Calculated properties

PtCuO$_{2}$ (space group Pmna, #53) by r2SCAN+U => largest atomic magnetic moment 0.59 μ_B, net magnetization 0.00 T, energy of the lowest non-ferromagnetic order relative to the ferromagnetic state -31 meV per magnetic atom
GaInLi$_{2}$Te$_{4}$ (space group I$\bar{4}$, #82) by r2SCAN+rVV10 => heat of formation -0.73 eV/atom
(213) GaCuGe$_{2}$P$_{4}$ surface (space group I$\bar{4}$2m, #121) by DFT (r2SCAN) (remark: may be polar) => surface energy 1.01 J/m^2
V3PN (space group Cmcm) by DFT (PBEsol) => magnetization M 0.00 μB/atom
KNb3O8 (space group Cmcm), gap: G0W0 by the Bethe-Salpeter equation (on r2SCAN's bands) => Bethe-Salpeter binding energy E$_{b}$ of the first singlet exciton 0.863 eV, energy offset ΔE of the lowest optically bright exciton from the lowest singlet state 336 meV, energy difference ΔE between the first non-dark singlet state and the lowest singlet state 151 meV, total oscillator strength per unit volume of the lowest-energy bright exciton 1.46 per nm³, oscillator strength of the first bright exciton along its strongest polarization direction 4.4 per nm³, exciton singlet–triplet splitting 38.6 meV
MgSc$_{4}$P$_{4}$S (space group I4/mmm, #139) by Meep, on r2SCAN => wire-grid polarization extinction ratio (PER) at 365 nm 25.7 dB, transmittance of the wire-grid polarizer at 365 nm 66 %
FeGeSi (space group Cmce), wavelength: 940, thickness: 600, diameter: 5, bias: 1.2, gap: HSE06, bands: hse06 by a photodiode's simulation (drift-diffusion, with HSE06's gap and carriers and r2SCAN's spectrum) => bandwidth (BW) as a photodiode 3.15 GHz, QE at 940 nm 0.00 %, efficiency-bandwidth product 0.00 GHz, photodiode saturation current density 2919.1 A/cm²
Ga$_{2}$GeSi$_{2}$As$_{2}$Se$_{2}$ (space group C2, #5) by r2SCANh => theoretical smallest direct gap 2.33 eV, density 4.60 g/cc
Sc6C2O2N (space group C2/m) by DFT (r2SCAN) => mean atomic volume 13.0 Å3/atom
Pb$_{4}$Er$_{10}$C$_{3}$ (space group I4/mmm, #139) by r2SCAN, from the optical spectrum => Drude plasma frequency 2.09 eV
Al$_{3}$SbTe$_{3}$ (space group Pm, #6), temperature: 300 by Boltzmann equation in PET-MAD, on a structure that the potential relaxed and DFT didn't => Tr(κ$_{L}$)/3 at room temperature (BTE, ML interatomic potential) 6.55 W/(m·K), largest principal value of the lattice thermal conductivity tensor at room temperature (machine learning interatomic potential, phonon BTE) 9.72 W/(m·K), LTC in the most thermally resistive direction at room temperature from the phonon Boltzmann equation with MLIP force constants 4.50 W/(m·K), κ$_{ph}$ anisotropy ratio (max/min, 300 K, MLFF + BTE) 2.16, average lattice thermal conductivity without isotope scattering at room temperature from the Boltzmann transport equation with a machine-learned interatomic potential 6.90 W/(m·K), mean relative phonon linewidth at room temperature (BTE, machine-learning potential) 0.60 %
AlGaMgGeAs$_{4}$ (space group I$\bar{4}$, #82) by r2SCANh => static dielectric constant 11.3
Ti$_{2}$HfB$_{6}$ (space group P6/mmm, #191) by Ziman's formula (on r2SCAN's electron-phonon coupling, with PBEsol's spin-orbit correction) => temperature coefficient of the phonon-limited resistivity at room temperature (r2SCAN, with any spin-orbit correction) 0.536 % per K
(110) TlGeTe$_{2}$ surface (space group I4/mcm, #140) by r2SCAN+rVV10 => surface energy 0.33 J/m^2
NiMgP$_{2}$O$_{7}$ (space group P1, #1) by r2SCAN+U (remark: the magnetic order is undecided) => magnetization M 0.04 μB/atom
chalcopyrite-type FeAgS$_{2}$ by DFT (r2SCAN) => density 4.55 g/cc, E$_{hull}$ (compound itself excluded from the hull) -30 meV per atom, cohesive energy 3.80 eV/atom [experiment: density 4.53 g/cm³ (chalcopyrite)]